{"formula": "SnZnGe₂O₆", "sg": "#146", "xc": "N12-SX", "calculated minimum vertical band gap [eV]": 3.991}
{"formula": "wurtzite MnTe", "sg": "P63mc", "case": "+2% biaxial strain in the (10-10) plane, other dimensions held", "xc": "GGA-PBEsol", "remark": "not the ground state", "net magnetization [Bohr magnetons per atom]": 2.48}
{"formula": "MgCd₄SeTe₄", "sg": "#160", "xc": "r²SCAN", "m_e* [m0]": 0.13}
{"formula": "C₅H₄Cl₂OS₂", "sg": "#15", "xc": "SevenNet-0+D3(BJ) (machine-learned potential)", "Voigt–Reuss–Hill shear modulus [GPa]": 5.60, "Young's modulus (Voigt–Reuss–Hill average) [GPa]": 14.77, "isotropic Poisson ratio (VRH)": 0.318}
{"formula": "NbW2CN2", "sg": "Amm2", "case": "-3% uniaxial strain along [100]", "xc": "GGA-PBEsol", "cell volume per atom [Å^3/atom]": 10.2}
{"formula": "Ba₃MnSb₂O₆", "sg": "#164", "xc": "r²SCAN", "remark": "doubtful", "maximum first-shell O–neighbour separation r_max [Å]": 2.157}
{"formula": "CoNi₂In", "sg": "#119", "xc": "r²SCAN", "density ρ [g/cm3]": 9.378, "mean nearest-neighbor separation [Å]": 2.619, "unit cell dimension a [Å]": 3.704, "c [Å]": 7.513, "mean distance d_avg of the 12 nearest atoms from the Co site [Å]": 2.632}
{"formula": "ReNi₄", "sg": "#87", "xc": "optB86b-vdW", "E_form [eV/atom]": -0.07}
{"formula": "Cs₂CaMn₂Te₄", "sg": "#12", "xc": "PET-OMat-S (machine-learned potential)", "remark": "not the ground state; without LO-TO splitting", "top zone-centre optical mode [1/cm]": 209}
{"formula": "YGe3", "sg": "Cmcm", "xc": "r2SCAN+D3(BJ)-ATM", "cell volume per atom [Å^3/atom]": 20.4}
{"formula": "Fr2PtF5", "sg": "P4/mmm", "xc": "mTASK", "index of refraction n for 193 nm light": 1.696, "extinction coefficient k at 193 nm": 0.080}
{"formula": "In3GaSn4", "sg": "Cmmm", "xc": "GGA-PBEsol", "remark": "doubtful: the k-mesh, or the interpolation on it, may be too coarse", "density of states within about 0.2 eV of the Fermi energy [states/eV per atom]": 0.498}